DFT results

r²SCAN gives the 36 In atoms in amorphous 3:2:1 indium-gallium-zinc oxide (non-defective cell, melt-quench realization 8) (remark: such values missed their lab check, which had only other elements; a learned potential made the glass) a mean absolute ¹¹⁵In quadrupolar coupling constant C_Q over all sites of 221 MHz, an average magnitude of C_Q(¹¹⁵In) for the 14 In atoms bonded to 5 O of 225 MHz and an average magnitude of C_Q(¹¹⁵In) for the 21 In atoms bonded to 6 O of 207 MHz.